Calculated properties

Formula, Space group, System, Method, Remark, Result
ordered KTa0.5Nb0.5O3, No. 44, -, DFT (LDA), doubtful: it includes the strain energy of another functional's geometry, ΔE_mix vs. Amm2 KNbO3 and Amm2 KTaO3 3.152 meV/atom
Cu2AlS3, No. 9, "Ga_Al defect, 1 out of 6", DFT-r2SCAN, -, length of lattice vector a 6.456 angstrom; unit-cell parameter b 11.17 angstrom; c-axis lattice parameter 6.402 angstrom; mean dopant-site bond length (CN = 4) 2.292 angstrom; relative change in volume per atom 0.080 %
MgZr2As2, No. 127, "(101) facet, 12.8 Å thick layer", PET-OMAD-S (machine-learned potential), -, surface energy 1.65 J/m^2
KLi2F3, No. 139, "(100) facet, 5.6 Å thick layer", DFT-r2SCAN, -, surface energy 0.51 J/m^2
CoPt4, No. 87, "(110) facet, 8.6 Å thick layer", DFT-PBEsol, -, total magnetic moment per atom 0.59 μB per atom
Sc3GeN, P4/mbm, -, DFT-PBEsol, -, lowest zone-center optical phonon frequency (negative if imaginary) 95.09 cm-1
HfZr2Cu, No. 123, "Ta_Hf defect, 1 out of 8", DFT-HSE06, -, density of states within about 0.4 eV of the Fermi energy 0.672 states/eV per atom
Ba2Ir3O8, No. 12, -, DFT-PBEsol, -, ΘD (elastic) 272.5 K
NiSnF6, No. 148, "Pt_Sn defect, 1 out of 4", evGW@r2SCAN, -, calculated width of the largest electronic gap close to EF 7.557 eV; calculated energy of the lowest unoccupied state relative to the highest occupied state 7.557 eV
M'-gadolinium tantalate, -, "Ti_Ta defect, 1 out of 4", DFT-PBEsol, -, substitutional energy 2.16 eV
La4Al3GaO12, P-1, -, DFT-r2SCAN, doubtful: the cell is unstable against strain in DFT, bulk modulus B0 197 GPa
ordered Si0.125Ge0.875, No. 38, -, DFT-r2SCAN, -, density ρ 4.691 g/cm^3; mean nearest-neighbour (NN) spacing 2.428 angstrom; length of lattice vector a 3.986 angstrom; unit-cell parameter b 9.786 angstrom; c-axis lattice parameter 9.737 angstrom; avg. distance from Si to its 4 NNs 2.419 angstrom
PuH2, Fm-3m, "La substituting for Pu, 1 in 8", DFT (LDA), not the ground state, density of states within about 0.4 eV of the Fermi energy 1.671 states/eV per atom; spin polarisation in the vicinity of the Fermi level 82.98 %; M_tot per cell 37.21 Bohr magnetons; largest atomic spin magnetic moment 4.272 Bohr magnetons
Pd3Ni3GeSi5, No. 99, "O_i× defect, 48 atoms per supercell, pure elements as reference", r2SCAN+rVV10, -, defect formation enthalpy ΔHf 0.37 eV
ordered LiCl0.5Br0.5, No. 122, "S_Cl defect, 1 out of 8", DFT-PBEsol, -, M_tot per cell 1 Bohr magnetons; largest atomic spin magnetic moment 0.404 Bohr magnetons
RbAlPH, P63mc, "(11-20) surface, 5.9 Å film", HSE03, doubtful: it includes the strain energy of another functional's geometry, surface energy 0.51 J/m^2